r2SCAN predicts that La8Zn2In [C2/m] has an interband ε2 at 0.5 eV of 98, an interband ε2 at 0.75 eV of 68, an interband ε2 at 1 eV of 53, an interband ε2 at 1.25 eV of 43, an interband ε2 at 1.5 eV of 33 and an interband ε2 at 2 eV of 22.
r2SCAN gives Pd4Cu3Ag2 intermetallic [C2/m, monoclinic] an interband ε2 at 3 eV of 9.9 and an interband ε2 at 5 eV of 5.2.